With GGA-PBEsol, we obtain for Cd$_{2}$PI (R3m, #160) (+1.5% biaxial strain in the (0001) plane) a cell parameter a of 4.405 angstrom, a unit-cell edge length c of 22.40 angstrom, a mass density of 5.065 g/cm^3, a mean NN distance of 2.598 angstrom, a shortest P–X distance (X in the first shell) of 2.437 angstrom and a longest P–neighbour distance in the first coordination sphere of 2.546 angstrom.
With GGA-PBE, we obtain for Mn$_{2}$SbBi (P$\bar{6}$m2, #187) a cell parameter a of 4.200 angstrom, a unit-cell edge length c of 5.716 angstrom, a mass density of 8.378 g/cm^3 and a mean NN distance of 2.788 angstrom.
Calculations on CoNi3Ge2Si2 (P4mm) (+1.6% uniaxial strain along [001]) with GGA-PBEsol yield a cell parameter a of 4.465 angstrom, a unit-cell edge length c of 4.837 angstrom, a mass density of 7.516 g/cm^3, a mean NN distance of 2.371 angstrom, a shortest Ni–X distance (X in the first shell) of 2.334 angstrom and a longest Ni–neighbour distance in the first coordination sphere of 2.730 angstrom.
Calculations on HfTiO$_{2}$S$_{2}$ (Cmmm, #65) (at 16 GPa) with GGA-PBEsol yield a cell parameter a of 6.488 angstrom, a cell length b of 8.410 angstrom, a unit-cell edge length c of 3.054 angstrom, a mass density of 6.428 g/cm^3, a mean NN distance of 2.088 angstrom and a shortest O–X distance (X in the first shell) of 1.942 angstrom.
With r2SCAN meta-GGA, we obtain for Mo$_{2}$SiGe$_{3}$ (Pm, #6) a cell parameter a of 6.279 angstrom, a cell length b of 3.428 angstrom, a unit-cell edge length c of 8.534 angstrom, a mass density of 7.917 g/cm^3, a mean NN distance of 2.566 angstrom and an interaxial angle β in the conventional cell of 90.12 °.
With GGA-PBE, we obtain for Ga2AlAs2Sb (Cm) a cell parameter a of 15.51 angstrom, a cell length b of 4.170 angstrom, a unit-cell edge length c of 9.935 angstrom, a mass density of 4.708 g/cm^3, a mean NN distance of 2.523 angstrom and an interaxial angle β in the conventional cell of 105.9 °.
With GGA-PBE, we obtain for MnZnPI (Cm, #8) (+0.75% biaxial strain in the (010) plane) a cell parameter a of 7.105 angstrom, a cell length b of 4.189 angstrom, a unit-cell edge length c of 7.561 angstrom, a mass density of 4.316 g/cm^3, a mean NN distance of 2.433 angstrom and a shortest P–X distance (X in the first shell) of 2.256 angstrom.
Calculations on Y2GeSiO7 (Cm) (+1.5% uniaxial strain along [001]) with GGA-PBE yield a cell parameter a of 6.956 angstrom, a cell length b of 9.095 angstrom, a unit-cell edge length c of 4.967 angstrom, a mass density of 4.224 g/cm^3, a mean NN distance of 1.797 angstrom and a shortest Si–X distance (X in the first shell) of 1.646 angstrom.
With DFT-LDA, we obtain for ScGa$_{2}$AlO$_{6}$ (Cm, #8) (+4.5% biaxial strain in the (001) plane) a cell parameter a of 12.76 angstrom, a cell length b of 3.171 angstrom, a unit-cell edge length c of 5.674 angstrom, a mass density of 4.589 g/cm^3, a mean NN distance of 1.872 angstrom and a shortest Al–X distance (X in the first shell) of 1.920 angstrom.
With GGA-PBE, we obtain for Ti10V3Ge (P63/mmc) a cell parameter a of 7.944 angstrom and a unit-cell edge length c of 8.542 angstrom.
With GGA-PBE, we obtain for Sc$_{2}$RuBiO$_{6}$ (R3, #146) (-0.75% biaxial strain in the (0001) plane) a cell parameter a of 5.437 angstrom, a unit-cell edge length c of 14.90 angstrom, a mass density of 6.475 g/cm^3, a mean NN distance of 2.076 angstrom, a shortest Sc–X distance (X in the first shell) of 2.048 angstrom and a longest Sc–neighbour distance in the first coordination sphere of 2.273 angstrom.
Calculations on RuCoNi2Si8 (P2/m) (at 2.5 GPa) with GGA-PBE yield a cell parameter a of 6.717 angstrom, a cell length b of 3.807 angstrom, a unit-cell edge length c of 6.728 angstrom, a mass density of 5.167 g/cm^3 and a mean NN distance of 2.326 angstrom.